DFT results

Nb3CrC3 (R3m) by MACE-MPA-0 (machine-learned potential) -> Hill shear modulus 130.8 GPa, Young's modulus E in the Hill approximation 343.0 GPa, stiffness matrix element C11 488.6 GPa, stiffness matrix element C12 194.8 GPa, stiffness matrix element C13 228.7 GPa, stiffness matrix element C33 435.9 GPa
Rb3ClBr2 (P-3m1) by SevenNet-l3i5 (machine-learned potential) -> Hill shear modulus 4.23 GPa, Young's modulus E in the Hill approximation 11.05 GPa, stiffness matrix element C11 14.40 GPa, stiffness matrix element C12 4.88 GPa, stiffness matrix element C13 8.62 GPa, stiffness matrix element C33 13.68 GPa
GeSiO4 (Cmmm) by rigid-ion Morse (force field) -> Hill shear modulus 150.4 GPa, Young's modulus E in the Hill approximation 385.6 GPa, Poisson's ratio ν_H in the Hill approximation 0.282, longitudinal sound velocity v_l (polycrystalline) 9.815 km s⁻¹, transverse sound velocity v_t of the polycrystalline aggregate 5.409 km s⁻¹, Debye temperature from elastic constants 867.1 K
CaSnS3 (Cmcm), fixed SrSnS3 cell by PBEsol -> Hill shear modulus 25.99 GPa, Young's modulus E in the Hill approximation 65.57 GPa, Poisson's ratio ν_H in the Hill approximation 0.262, longitudinal sound velocity v_l (polycrystalline) 4.618 km s⁻¹, transverse sound velocity v_t of the polycrystalline aggregate 2.624 km s⁻¹
MnMoRh2 (P4/mmm) by SevenNet-l3i5 (machine-learned potential) (remark: not the ground state) -> Hill shear modulus 60.10 GPa, Young's modulus E in the Hill approximation 162.1 GPa, stiffness matrix element C11 254.6 GPa, stiffness matrix element C12 94.22 GPa, stiffness matrix element C13 207.9 GPa, stiffness matrix element C33 298.3 GPa
Cu2ZnPbS4 (P-42m) by PET-OMAD-S (machine-learned potential) -> Hill shear modulus 24.65 GPa, Young's modulus E in the Hill approximation 66.07 GPa, stiffness matrix element C11 89.79 GPa, stiffness matrix element C12 58.88 GPa, stiffness matrix element C13 59.26 GPa, stiffness matrix element C33 86.79 GPa
MgCdMn2Te4 (R3m) by MACE-MPA-0 (machine-learned potential) (remark: not the ground state) -> Hill shear modulus 12.90 GPa, Young's modulus E in the Hill approximation 34.81 GPa, stiffness matrix element C11 61.10 GPa, stiffness matrix element C12 30.86 GPa, stiffness matrix element C13 25.33 GPa, stiffness matrix element C33 62.08 GPa
CoPdSi4 (R-3m) by PET-OMat-S (machine-learned potential) -> Hill shear modulus 44.23 GPa, Young's modulus E in the Hill approximation 120.1 GPa, stiffness matrix element C11 206.4 GPa, stiffness matrix element C12 114.9 GPa, stiffness matrix element C13 109.0 GPa, stiffness matrix element C33 184.4 GPa